Computed values

Formula & System & Theory & Remark & Thermodynamic threshold (T = 0 K) [eV] \\
\hline
gas-phase dissociative electron attachment e⁻ + SeMe2 → SeMe⁻ + CH3 & - & r²SCAN-D4//ωB97X-D3(BJ) & not checked against measurements & 0.78 \\
gas-phase electron-impact dissociative ionization e + SeO(OH)2 → SeO(OH)⁺ + OH + 2e & - & r²SCAN-D4//ωB97X-D3(BJ) & not checked against measurements & 11.81 \\
gas-phase dissociative electron attachment e⁻ + Rh(EtCp)(CO) → Rh(CO) + EtCp⁻ & - & PBE0-D3(BJ)//ωB97X-D3(BJ) & not checked against measurements; a ground state's spin is unsure & 1.32 \\
gas-phase dissociative ionization e⁻ + Me2SO → CH3S(O)CH2⁺ (rearranged) + H + 2 e⁻ & parent molecule: dimethyl sulfoxide & CCSD(T)//ωB97X-D3(BJ) & not checked against measurements & 11.53 \\
dipolar dissociation (DD) of an isolated Si2H5(NiPr2) molecule by electron impact to give Si2H5⁻ and isomerized NiPr2⁺ & parent molecule: (diisopropylamino)disilane & r²SCAN-D4//ωB97X-D3(BJ) & not checked against measurements & 6.80 \\
gas-phase dissociative electron attachment e⁻ + SiMe2(nBu) → SiMe2⁻ + nBu & - & PBE0-D3(BJ)//ωB97X-D3(BJ) & not checked against measurements & 2.11 \\
the gas-phase ion-pair formation e⁻ + BMe2(OSiMe3) → BMe(OSiMe3)⁺ + CH3⁻ + e⁻ & - & B2GP-PLYP-D3(BJ)//ωB97X-D3(BJ) & not checked against measurements & 9.28 \\
O⁻ + SbO⁺ ion-pair channel of gas-phase SbO2 under electron impact & - & B2GP-PLYP-D3(BJ)//ωB97X-D3(BJ) & not checked against measurements & 9.48 \\
the gas-phase dissociative ionization e⁻ + CrO2I2 → CrO2I⁺ + I + 2 e⁻ & - & CCSD(T)//ωB97X-D3(BJ) & not checked against measurements; some of this molecule's thresholds have a large triples correction; includes a large, rough spin-orbit shift; a ground state's spin is unsure & 12.19 \\
gas-phase dissociative ionization e⁻ + Sn(O)Me → SnO + CH3⁺ + 2 e⁻ & - & r²SCAN-D4//ωB97X-D3(BJ) & not checked against measurements & 10.77 \\
the gas-phase dissociative electron attachment e⁻ + ZnHBr → ZnBr + H⁻ & - & r²SCAN-D4//ωB97X-D3(BJ) & not checked against measurements & 2.60 \\
the gas-phase dissociative ionization e⁻ + SiOI2 → SiOI + I⁺ + 2 e⁻ & - & ωB97M-V//ωB97X-D3(BJ) & not checked against measurements & 12.94 \\